{"compound": "BaSrPb2O6", "space_group": "I-42m", "method": "HSE", "remark": "doubtful: the cell and its end members may not have kept one structure", "excess enthalpy over a mechanical mixture of I4/mcm BaPbO3 and I4/mcm SrPbO3 [meV atom⁻¹]": 2.158}